formula	system	functional	Au–O(carboxyl) Wiberg bond index	WBO(Au–OH)	min. Au–O(aqua) Wiberg bond order (WBO)	maximum Au–OH₂ Wiberg bond index
[Au(C₂H₃O₂)(OH)(H₂O)₂]⁺ in aqueous solution	square planar, singlet, ligand bound by 1 carboxyl O; ligand, in any protonation state: acetate	ωB97M-V/SMD//B3LYP-D4 with no outer waters	0.47	0.59	0.30	0.31